Simulation summary

orthorhombic InSc3N4 [Cmmm, #65] by r2SCAN → energy per atom referenced to the C2/m-ordered phase with 42% unlike pairs 2.449 meV atom⁻¹
orthorhombic ZnMg3O4 [Cmmm, #65] by PBE → energy per atom referenced to the C2/m-ordered phase with 42% unlike pairs 0.860 meV atom⁻¹